a missing As atom near the Al<sub>2</sub>O<sub>3</sub>/In<sub>0.5</sub>Ga<sub>0.5</sub>As(001) interface, As-terminated on the In<sub>0.5</sub>Ga<sub>0.5</sub>As side (1.1 Å into the In0.5Ga0.5As from interface 1, the upper As-terminated (001) face of In0.5Ga0.5As against Al2O3, at a site bonded to 1 Al + 1 Ga + 1 In) was studied in r2SCAN (remark: one site in one model; one charge is only metastable; not converged with the cell's size; the same calculation in HSE06 missed its lab check), where its (+3/+2) charge transition level above the VBM of In<sub>0.5</sub>Ga<sub>0.5</sub>As equals 0.27 eV, its (+3/+1) charge transition level above the VBM of In<sub>0.5</sub>Ga<sub>0.5</sub>As equals -0.06 eV and its (+2/+1) charge transition level above the VBM of In<sub>0.5</sub>Ga<sub>0.5</sub>As equals -0.39 eV.